First-principles data

Formula & Symmetry & Functional & Remark & Magnetization M [μB per atom] \\
\hline
YMnTe3 & P4/nmm & r²SCAN+rVV10 & - & 0.0 \\
copper magnesium oxide Cu$_{2}$Mg$_{2}$O$_{3}$ & P-4m2 & r2SCAN & - & 0.0 \\
copper nickel selenide Cu$_{2}$Ni$_{4}$Se$_{5}$ & P6$_{3}$/mmc & r²SCAN+rVV10 & - & 0.0 \\
LiScGeS4 & Cmcm & r²SCAN+rVV10 & - & 0.0 \\
Ta$_{2}$Ni$_{8}$Cu$_{2}$Zn$_{5}$Al$_{3}$ & P-6m2 & r2SCAN & - & 0.0 \\
strontium lanthanum copper oxide SrLa$_{2}$CuO$_{5}$ & P4/mbm & r2SCAN & the magnetic order is undecided & 0.0 \\
NiGa & P213 & r2SCAN & - & 0.0 \\
intermetallic LaHg$_{2}$ & P6/mmm & r2SCAN & - & 0.1 \\
niobium vanadium sulfide NbVS$_{3}$ & P-3c1 & r²SCAN+rVV10 & - & 0.0 \\
SnO2 & I4/m & r2SCAN & - & 0.0 \\
lead copper platinum oxide PbCu$_{2}$PtO$_{4}$ & I4mm & r²SCAN+U & - & 0.0 \\
magnesium nickel antimonide Mg$_{3}$NiSb & Pnma & r²SCAN+rVV10 & - & 0.0 \\
gamma-InSe & R3m & r²SCAN+rVV10 & - & 0.0 \\
MgIn2SiN4 & Pna21 & r2SCAN & - & 0.0 \\
GaBr2 & C2/m & r²SCAN+rVV10 & - & 0.0 \\
thorium vanadium nitride ThVN$_{3}$ & Pm-3m & r2SCAN & - & 0.0 \\